Calculated properties

crystal	space group	case	functional	remark	result
rhombohedral MoS2	-	silver interstitial defect	r2SCAN+rVV10 with HSE06 band edges	a lower state may be missing	highest thermodynamically stable charge state 1 e; lowest stable defect charge state 0.00 e
monoclinic Ga2O3	-	magnesium incorporated on the gallium sublattice neighboring the gallium self-interstitial, charge +1, spin 1/2, on the Ga site with 6 O at a mean 2.00 Å, about C1 symmetry, nucleus: Mg with 6 O at 2.01 to 2.17 Å, part of the defect, 3.22 Å from the atom with the most spin	r2SCAN on HSE06 geometries	this charge is never the stable one; the isotropic part lacks core polarization	isotropic part of the ²⁵Mg hyperfine tensor -0.01 MHz; anisotropic ²⁵Mg hyperfine coupling constant b (A∥ = a + 2b) -0.08 MHz
the reaction HCOOH* → COOH* + H* on Ru(10-15) precovered with 0.6 cymene per nm²	-	1.69 nm² cell, cymene: p-cymene	rev-vdW-DF2	this method missed its lab check on clean surfaces' barriers; the search may have missed a lower arrangement of the layer; any barrier to entering the layer is left out	transition-state energy referenced to the vapor-phase reactant -0.97 eV
amorphous indium-zinc oxide (2:1 In:Zn)	-	In atom (bonded to 5 O; to 6 O without the defect; 2.36 Å from the defect) at an O vacancy (charge 0; the missing O was bonded to 4 In; nearest metals In at 1.4 Å, In at 2.0 Å, In at 2.4 Å, In at 2.8 Å and Zn at 3.7 Å)	LAK on r2SCAN geometries	such values missed their lab check, which had only other elements; a learned potential made the glass	¹¹⁵In nuclear quadrupole coupling constant (C_Q) -128 MHz
intermediate of the gas-phase reaction CoCp(CO)2 + Si(OH)(OSiH3)3 → Co(OH)(CO)2 + Si(OSiH3)3(cyclo[CHCHCHCHCH])	-	singlet, with both the old and the new bonds, off the path; second reactant: a molecular model of a lone silanol; surface modeled: silica	ωB97M-V//ωB97X-D3(BJ)	not checked against measurements	298 K enthalpy referenced to the isolated reactants 179.3 kJ mol⁻¹
Si:Be (Fd-3m, [Be] = 7.7×10²⁰ cm⁻³, 1.56% of Si sites)	-	periodic charge-neutral doping, pristine r2SCAN lattice constants, SOC not included	LAK on r2SCAN geometries	not checked against measurements	Bloch spectral weight of the unfolded band at the Fermi level EF 68 %; fraction of the band's weight on beryllium at the Fermi surface 8.9 %; projection of the pristine host band onto the atom the dopant replaces, at the Fermi surface 1.6 %
otherwise H-covered InN(0001)-2×2 with N adatoms	-	reaction Cl* → Cl(g) (desorption of a radical) at a surface In atom, 1.30 nm² cell	r2SCAN+rVV10	-	length of the In-Cl bond to be cleaved, before cleavage 2.43 Å
unmodified nickel (111)	-	ordered monolayer of the thiol C6HF5S (R-SH → RS* + ½ H2, R = pentafluorophenyl), molecules packed at 3.85 per nm², 2 to a cell	r2SCAN+rVV10 on rev-vdW-DF2 geometries	not checked against measurements	ΔE_rxn per molecule (vs uncoated surface + gas, negative if favourable) -2.18 eV; work function of the unfunctionalized surface 5.01 eV
GaN	-	manganese incorporated on the gallium sublattice neighboring phosphorus incorporated on the nitrogen sublattice, charge 0, spin 2, about C3v symmetry, nucleus: Mn with 3 N at 1.99 Å and 1 P at 2.24 Å, part of the defect and with the most spin	r2SCAN on HSE06 geometries	not checked against measurements	manganese-55 quadrupolar coupling constant 130 MHz
vapor-phase conversion of Rh(CH2CHCH2)(CO) into RhH(CH2CHCH2)(CH3O)(CO) via CH3OH oxidative addition	-	-	ωB97M-V//ωB97X-D3(BJ)	-	Eckart tunnelling correction κ for the highest-energy TS at 100 °C 1.9; Eckart tunnelling correction κ for the highest-energy TS at 200 °C 1.5; Eckart tunnelling correction κ for the highest-energy TS at 300 °C 1.3; Eckart tunnelling correction κ for the highest-energy TS at 400 °C 1.2
TiSi2	No. 63	V_Si–Cl complex, energetically preferred site on the Si sublattice	r2SCAN+rVV10 on rescaled r2SCAN geometries	not checked against measurements; includes the vacancy's move to another kind of site	common logarithm of the vacancy content per matrix atom that puts half of the Cl in Cl–vacancy complexes at 100 °C -62.3; common logarithm of the vacancy content per matrix atom that puts half of the Cl in Cl–vacancy complexes at 400 °C -35.0; common logarithm of the vacancy content per matrix atom that puts half of the Cl in Cl–vacancy complexes at 800 °C -22.4
BH3 on N(CH3)2-precovered Mo(110) (2.7 N(CH3)2/nm²)	-	periodic surface cell of 1.12 square nanometres	RPBE//rev-vdW-DF2	the same calculation in rev-vdW-DF2 missed its lab check on clean surfaces	adsorption energy, with more negative values meaning stronger binding -2.43 eV; change in adsorbate binding energy from the clean surface (positive = weakened, negative = strengthened) 0.01 eV
2H-WS2 (P63/mmc) with Sb on 2.08% of the S sites (7.7×10²⁰ cm⁻³)	-	bulk layered crystal, periodic array of neutral dopants, at the undoped r2SCAN+rVV10 lattice, no spin-orbit coupling	TASK on r2SCAN+rVV10 geometries	not checked against measurements	Fermi level position below the valence band maximum of the undoped host at the same hole concentration with a jellium background 0.440 eV
thermal ALD of TiN on N/Ti-terminated TiN(100) from TiCpCl3, then N2H4	-	doses: 10 Pa for 2 s then 100 Pa for 10 s, with 5 s purges	a mean-field microkinetic model on rev-vdW-DF2 (worse than guessing on published processes)	this model missed its lab check; the model lacks some of a nitride's states, so a lack of growth may be false; the model has no sink for the precursor's carbon, so any that stays limits growth; no growth of TiN; that may be false, as this functional puts deposition too far uphill	net N gain per ALD cycle at a substrate temperature of 400 °C 0.061 atoms/nm²; net Ti gain per ALD cycle at a substrate temperature of 400 °C 0.061 atoms/nm²
R3m InGaZnO4 with W substituted for 4% of the In atoms (4.9×10²⁰ cm⁻³)	-	layered crystal, Ga and Zn never sharing a layer, neutral dopant supercell, cell not relaxed after doping (undoped r2SCAN lattice), 3m site, no spin-orbit	TASK on r2SCAN geometries	not checked against measurements; dopant states pin the Fermi level, so the carrier count is an estimate	band velocity relative to the undoped band's (corrected for the array's band folding, conduction band, at the level that 0.5 electrons per dopant would reach) 0.97; spectral weight kept by the unfolded band (conduction band, at the level that 0.5 electrons per dopant would reach) 94 %; share of the band on W (conduction band, at the level that 0.5 electrons per dopant would reach) 4.2 %; share of the band on the replaced atom before doping (conduction band, at the level that 0.5 electrons per dopant would reach) 1.1 %
amorphous indium-zinc oxide (5:1 In:Zn)	-	In atom (bonded to 5 O; 3.40 Å from the defect) at an O vacancy (charge +2; the missing O was bonded to 3 In; nearest metals In at 2.5 Å, In at 2.6 Å, In at 2.6 Å, In at 3.4 Å and In at 3.4 Å)	r²SCAN	such values missed their lab check, which had only other elements; a learned potential made the glass	¹¹⁵In nuclear quadrupole coupling constant (C_Q) 246 MHz; quadrupolar asymmetry 0.42